Simulation summary

monoclinic HfZrSe4 (#13), 2D sheet, 2-layer by r2SCAN+D3(BJ) -> direction-averaged hole mass mh (harmonic mean) 0.201 m_e